InAs (F-43m) at a substitutional Si doping level of 5.6×10²⁰ cm⁻³ (As-site dopant fraction x = 3.12%), neutral dopant repeated periodically, cell clamped at the dopant-free r2SCAN+rVV10 lattice, SO coupling ignored
functional: DFT-r2SCAN
remark: not checked against measurements
doped-to-undoped band velocity ratio at the Fermi surface, corrected for supercell band folding: 1.01
spectral weight of the band crossing EF after unfolding: 90 %
projection of the band onto Si atoms at the Fermi surface: 4.8 %
wavefunction weight of the undoped band on the replaced atom at kF: 2.3 %

sublimation Al2(C2H7N2)2(Me)4(s) → Al2(C2H7N2)2(Me)4(g) (C2H7N2 has SMILES CN(C)[NH-]), molecular crystal, P-1, Z = 1 per primitive cell, hypothetical packing taken from the Ga analogue
functional: r2SCAN-D4//rev-vdW-DF2
remark: the same calculation in rev-vdW-DF2 missed its lab check on differences between like compounds
E_sub (no ZPE or thermal corrections): 97.9 kJ mol⁻¹
ΔH_sub(298 K): 92.1 kJ mol⁻¹
static sublimation energy (D4 dispersion term only): 56.7 kJ mol⁻¹